DFT results

tantalum (Im-3m), substitutional Ag on the Ta site at the 1/2⟨111⟩ edge dislocation, slip vector 1/2⟨111⟩ on (110), line sense along ⟨112⟩, one defect per 8.0 Å of dislocation length by PBEsol -> distance from Ag to its nearest atom (at the core) 2.62 Å, Löwdin charge of Ag (at the core) 0.68 e, distance of its best site from the core's centre 0.8 Å, excess Voronoi volume of its best site in the clean core -2.7 %